{"formula": "Ba4PbBi3O12", "sg": "P4/m", "xc": "r2SCAN meta-GGA", "energy of formation [eV per atom]": -2.0}
{"formula": "Mn2(SO4)3", "sg": "P-1", "xc": "r²SCAN+U", "calculated band gap [eV]": 1.2}
{"formula": "La3US4", "sg": "Cmmm", "xc": "GGA-PBE", "largest atomic moment [μB]": 2.29, "magnetisation [T]": 0.00, "size of the spin polarisation at Fermi level [%]": 0.0, "lead of parallel spins over the best other order [meV per magnetic atom]": -52}
{"formula": "spinel Cu2GeO4", "sg": "I41/amd", "xc": "r2SCAN meta-GGA", "volume [Å³ per atom]": 11}
{"formula": "Rb2Ni3S4", "sg": "Fmmm", "xc": "r²SCAN+rVV10", "density [g/cm³]": 4.06, "energy above competing phases [meV/atom]": -95, "cohesive energy [eV/atom]": 4.07}
{"formula": "Zr2TiCu3", "sg": "P6_3/mmc", "xc": "GGA-PBEsol", "energy of formation [eV per atom]": -0.1}
{"formula": "trivanadium heptoxide", "sg": "P1", "xc": "r²SCAN+U", "calculated band gap [eV]": 1.2}
{"formula": "HfNiB", "sg": "F-43m", "xc": "GGA-PBE", "volume [Å³ per atom]": 13}
{"formula": "Cr2O3F", "sg": "P2_1", "xc": "r²SCAN+U", "largest atomic moment [μB]": 2.15, "magnetisation [T]": 0.98, "size of the spin polarisation at Fermi level [%]": 100, "lead of parallel spins over the best other order [meV per magnetic atom]": 48}
{"formula": "La2NiInO6", "sg": "P-1", "xc": "r²SCAN+U", "density [g/cm³]": 7.09}
{"formula": "MnCrS2", "sg": "P2", "xc": "r2SCAN meta-GGA", "energy of formation [eV per atom]": -1.0}
{"formula": "Ti7Ta2C6", "sg": "R-3", "xc": "r2SCAN meta-GGA", "volume [Å³ per atom]": 12}
{"formula": "Nd4N2Se3", "sg": "C2/c", "xc": "r2SCAN meta-GGA", "remark": "4f levels left out", "calculated least direct gap [eV]": 1.69}
{"formula": "BaBi3", "sg": "Pm-3m", "xc": "r²SCAN+rVV10", "net moment [μB per atom]": 0.0}
{"formula": "BiSbS2F2", "sg": "Cmc2_1", "xc": "r2SCAN meta-GGA", "energy of formation [eV per atom]": -1.3}
{"formula": "NbOS", "sg": "P4/nmm", "xc": "r²SCAN+rVV10", "volume [Å³ per atom]": 13}
{"formula": "rubidium aluminum molybdate", "sg": "P-3", "xc": "r2SCAN meta-GGA", "calculated band gap [eV]": 4.5}
{"formula": "Pb2GaCl7", "sg": "Pmn2_1", "xc": "HSE06 hybrid DFT", "calculated band gap [eV]": 4.8}
{"formula": "(C3N3Cl3)(Cl2)2", "sg": "Cm", "xc": "PBE+D3", "volume [Å³ per atom]": 21}
{"formula": "KCrVF6", "sg": "Pmmm", "xc": "r²SCAN+U", "volume [Å³ per atom]": 14}
{"formula": "TiV2H6", "sg": "I4/mmm", "xc": "GGA-PBEsol", "energy of formation [eV per atom]": -0.4}
{"formula": "CoAlB", "sg": "Cmcm", "xc": "r2SCAN meta-GGA", "energy of formation [eV per atom]": -0.2}
{"formula": "NaEuPO4", "sg": "Ama2", "xc": "r2SCAN meta-GGA", "volume [Å³ per atom]": 13}
{"formula": "ZnFeO2", "sg": "P-4m2", "xc": "r²SCAN+U", "volume [Å³ per atom]": 12}
{"formula": "Rb2Ac2SeS3", "sg": "P3m1", "xc": "r²SCAN+rVV10", "energy of formation [eV per atom]": -2.2}
{"formula": "MnSnO3(OH)", "sg": "Cc", "xc": "r²SCAN+rVV10", "largest altermagnetic splitting [eV]": 0.34, "mean altermagnetic splitting [eV]": 0.076, "lead of the best altermagnetic order over the best other [meV per magnetic atom]": 4.1}
{"formula": "KNiInF6", "sg": "P312", "xc": "r²SCAN+U", "energy of formation [eV per atom]": -2.7}
{"formula": "Cr3WO8", "sg": "Cmmm", "xc": "r²SCAN+U", "density [g/cm³]": 6.36, "energy above competing phases [meV/atom]": 5, "states at Fermi level [per eV per atom]": 0.06}
{"formula": "LiCrH2", "sg": "P4/mmm", "xc": "r2SCAN meta-GGA", "energy of formation [eV per atom]": 0.0}
{"formula": "ZrTi2W2", "sg": "I4/mmm", "xc": "GGA-PBE", "density [g/cm³]": 10.35, "energy above competing phases [meV/atom]": 102, "cohesive energy [eV/atom]": 6.70, "states at Fermi level [per eV per atom]": 1.18}
{"formula": "ordered In0.75Ga0.25P", "sg": "I-42m", "xc": "r2SCAN meta-GGA", "net moment [μB per atom]": 0.0}
{"formula": "Cu2InAlTe4", "sg": "I-4", "xc": "r²SCAN with spin-orbit coupling", "share of the conduction edge's spins on one axis in r2SCAN [%]": 50, "overall share of the conduction edge's spins on one axis in r2SCAN [%]": 50, "valley splitting of the valence edge in r2SCAN [meV]": 0.000}